{"formula": "Cd1 Mg1 O6 Sn2", "sg": "R3, no. 146", "case": "(11-20) in-plane biaxial strain of -1.5%", "xc": "DFT (PBE)", "strain perpendicular to the (11-20) plane [%]": 1.134}
{"formula": "O6 Si2 Zr1", "sg": "C2, no. 5", "case": "[010] axis strained uniaxially by +3.6%", "xc": "DFT (PBEsol)", "mean atomic volume [Å³ per atom]": 16}
{"formula": "In2PAs", "sg": "Pmm2", "xc": "DFT (PBEsol)", "longest P–X distance (X = first-shell neighbor) [angstrom]": 2.563}
{"formula": "Au1 In1 Te2", "sg": "R3m, no. 160", "xc": "PET-OMat-S (machine-learned potential)", "E_f [eV atom⁻¹]": -0.2}
{"formula": "Ge1 S2 Te2 W1", "sg": "P3m1, no. 156", "xc": "rev-vdW-DF2", "crystallographic density Dx [g/cm³]": 7.056, "mean distance to the closest neighbouring atom [angstrom]": 2.660, "a [angstrom]": 3.447, "c [angstrom]": 13.17, "average nearest-neighbor distance at the 12-coordinate Ge site [angstrom]": 3.153}
{"formula": "As3 Mn4 Na4 P1", "sg": "Pmm2, no. 25", "xc": "DFT (PBEsol)", "E_f [eV atom⁻¹]": -0.3}
{"formula": "CdZn2O3", "sg": "Cm", "case": "+3.6% biaxial strain in the (001) plane", "xc": "DFT (PBEsol)", "longest O–X distance (X = first-shell neighbor) [angstrom]": 2.200, "strain perpendicular to the (001) plane [%]": -3.367}
{"formula": "Ge1 In1 Sb1 Te4", "sg": "I-4m2, no. 119", "case": "4 GPa", "xc": "r2SCAN meta-GGA", "mean atomic volume [Å³ per atom]": 29}